Calculated properties

We ran r2SCAN+rVV10 shifted to the HSE06 gap on GaZrBr5 (space group C2/c, #15) and found that its computed absorption threshold measured from the band-gap energy is 0.08 eV, its direct-transition absorption onset at α = 10 × 10⁴ cm⁻¹ is 3.06 eV, its α_direct at λ = 589 nm is 0.00 per μm and its theoretical maximum power conversion efficiency of a 0.5 μm thick solar cell from direct absorption is 8.8 %.

We ran r2SCAN+rVV10 shifted to the HSE06 gap on Li3DyHo2Te6 (space group C2/m) (remark: 4f levels left out) and found that its computed absorption threshold measured from the band-gap energy is 1.29 eV, its direct-transition absorption onset at α = 10 × 10⁴ cm⁻¹ is 2.92 eV, its α_direct at λ = 589 nm is 0.00 per μm and its theoretical maximum power conversion efficiency of a 0.5 μm thick solar cell from direct absorption is 3.2 %.

We ran r2SCAN+rVV10 shifted to the HSE06 gap on NpOBr4 (space group I4/m, #87) and found that its computed absorption threshold measured from the band-gap energy is 0.22 eV, its direct-transition absorption onset at α = 10 × 10⁴ cm⁻¹ is 2.12 eV, its α_direct at λ = 589 nm is 8.0 per μm and its theoretical maximum power conversion efficiency of a 0.5 μm thick solar cell from direct absorption is 20.8 %.

We ran r2SCAN shifted to the HSE06 gap+SOC on CsAuPo (space group Pmma, #51) and found that its computed absorption threshold measured from the band-gap energy is 0.07 eV, its direct-transition absorption onset at α = 10 × 10⁴ cm⁻¹ is 1.96 eV, its α_direct at λ = 589 nm is 16 per μm and its theoretical maximum power conversion efficiency of a 0.5 μm thick solar cell from direct absorption is 30.6 %.

When Cs2KSn2Br7 (space group I4/mmm, #139) is calculated with r2SCAN+rVV10 shifted to the HSE06 gap, the computed absorption threshold measured from the band-gap energy is 0.00 eV, the direct-transition absorption onset at α = 10 × 10⁴ cm⁻¹ is 2.05 eV, the α_direct at λ = 589 nm is 11 per μm and the theoretical maximum power conversion efficiency of a 0.5 μm thick solar cell from direct absorption is 33.4 %.

When NiRhTeO6 (space group P42nm, #102) is calculated with r2SCAN+U shifted to the HSE06 gap, the computed absorption threshold measured from the band-gap energy is 0.07 eV, the direct-transition absorption onset at α = 10 × 10⁴ cm⁻¹ is 1.59 eV, the α_direct at λ = 589 nm is 11 per μm and the theoretical maximum power conversion efficiency of a 0.5 μm thick solar cell from direct absorption is 29.0 %.

When ScIBr (space group P21/m, #11) is calculated with r2SCAN+rVV10 shifted to the HSE06 gap, the computed absorption threshold measured from the band-gap energy is 0.01 eV, the direct-transition absorption onset at α = 10 × 10⁴ cm⁻¹ is 0.67 eV, the α_direct at λ = 589 nm is 29 per μm and the theoretical maximum power conversion efficiency of a 0.5 μm thick solar cell from direct absorption is 20.9 %.

We ran r2SCAN shifted to the HSE06 gap on SrIrTeO6 (space group P312, #149) and found that its computed absorption threshold measured from the band-gap energy is 0.04 eV, its direct-transition absorption onset at α = 10 × 10⁴ cm⁻¹ is 1.86 eV, its α_direct at λ = 589 nm is 19 per μm and its theoretical maximum power conversion efficiency of a 0.5 μm thick solar cell from direct absorption is 22.1 %.